At the MACE-MPA-0+D3(BJ) (machine-learned potential) level, SnPtS$_4$ (P2/m) (-2.25% biaxial (001) strain at constant perpendicular cell length) shows a lowest q = 0 optical phonon frequency ν$_{opt}$ (minus sign if imaginary) of 96.95 1/cm.